Computed values

HSE06 on r²SCAN geometries predicts that a Zn atom (bonded to 4 O; 2.38 Å from the defect) at interstitial H (charge -1; as a hydroxyl; nearest metals Zn at 2.4 Å, Zn at 2.4 Å, Zn at 2.4 Å, Zn at 2.9 Å and Zn at 3.0 Å) in amorphous InGaZnO4 (a-InGaZnO4) (remark: such values missed their lab check; a learned potential made the glass; metals trap two of the electrons, and in HSE06 such forms are almost never as stable as charge +1; includes a lasting rearrangement of the glass) has a ⁶⁷Zn quadrupole coupling C_Q (eQV_zz/h) of -26.9 MHz.